First-principles data

compound	case	theory	remark	centre-to-ligand B–H distance [Å]	centre-to-ligand B–C distance [Å]	C–B–C valence angle [degrees]	smallest C–B–H bond angle [degrees]	largest C–B–H bond angle [degrees]
gaseous BH(tBu)2⁻	doublet, anion of: bis(tert-butyl)borane	ωB97X-D3(BJ)	more diffuse functions might bind the anion more; the ion is at best metastable	1.228	1.636	125	112	114